Computed values

Sn5GeS2Se2Te2 (space group Cm) by PBEsol -> average nearest-neighbor distance around Ge (CN = 3) 2.687 Å, average nearest-neighbor distance around Sn (CN = 3) 2.900 Å
Mg2Ge2P3Bi (space group #5) by r²SCAN -> average nearest-neighbor distance around Ge (CN = 3) 2.358 Å